According to HSE12, a V_O⁰ center (next to 1 Cr, 4 Mg and 1 Ni) in Cr1 Mg6 Ni1 O8 in P4/mmm (32-atom supercell) has a total spin magnetic moment of the cell of 10 Bohr magnetons and a maximum site-projected spin moment of 3.231 Bohr magnetons.
According to r2SCAN meta-GGA, a Cu_Si center in hexagonal Nb5Si3 (1/12 substitution) has a near-Fermi-level density of states (DOS, window half-width ≈ 0.4 eV) of 0.608 states/eV per atom.
According to HSE06+D3(BJ), a 2D form of ordered NiSe0.5S1.5 in P-3m1 (2 monolayers) has a near-Fermi-level density of states (DOS, window half-width ≈ 0.2 eV) of 0.287 states/eV per atom.
At the HSE06 hybrid DFT level, a (010) slab of Al1 As3 B1 Ga1 in Cm (9.4 Å slab) shows a computed minimum direct energy gap of 1.605 eV.
At the mBEEF level, Hf3 S5 Te1 in P31m (remark: doubtful: it includes the strain energy of another functional's geometry) shows an E_f of -1.57 eV per atom.
At the HISS level, ordered Hf0.5Ti0.5SiO4 in Immm shows a computed band gap Eg of 3.92 eV.
According to r2SCAN meta-GGA, the (001) surface of Sr3In2P4 in Pnnm (8.6 Å film) has an E_vac − E_VBM of 4.06 eV.
According to HSE06 hybrid DFT, a (010) slab of Cu2 Ni1 Rh1 in C2/m (6.4 Å slab) has a computed band gap Eg of 0.00 eV.
At the HSE06 hybrid DFT level, Bi1 Ga1 Hf2 Pt2 in I-42d shows a computed band gap Eg of 1.13 eV.
At the r2SCAN meta-GGA level, a (10-10) slab of Al1 Te2 Y6 in P-62m (21.3 Å slab) shows a vacuum work function of 3.10 eV.
At the GGA-PBEsol level, a (110)-oriented film of Cu1 Ir1 Ti4 (film thickness ~8 Å) shows a near-Fermi-level density of states (DOS, window half-width ≈ 0.2 eV) of 1.111 states/eV per atom.
According to PET-OMat-S (machine-learned potential), a (100) slab of ordered Ge0.8Si0.2 in C2/m (hydrogen-terminated film, 5.7 Å thick) has a surface energy referenced to the bulk and molecular H2 of 0.341 J m⁻².
At the DFT-LDA level, a (010) slab of Al3 As1 B2 P4 in Cm (3.6 Å slab) (remark: doubtful: it includes the strain energy of another functional's geometry) shows a surface energy per unit area of 0.84 J m⁻².
According to r2SCAN meta-GGA, ordered Hf0.75Ti0.25Zr2N in C2/m has a near-Fermi-level density of states (DOS, window half-width ≈ 0.4 eV) of 0.559 states/eV per atom and an enthalpy of mixing ΔH_mix from the Immm end members HfZr2N and TiZr2N of 6.956 meV/atom.
According to HSE06 hybrid DFT, an Ag_Ir center in Ca2 Ir1 La2 in P2/m (1/6 substitution) has a near-Fermi-level density of states (DOS, window half-width ≈ 0.4 eV) of 0.843 states/eV per atom.
At the GGA-PBEsol level, a Zr_Nb center (next to 8 Nb) in Mo7 Nb9 in Pm-3m (1/18 substitution) shows a ΔE_sub of 0.46 eV.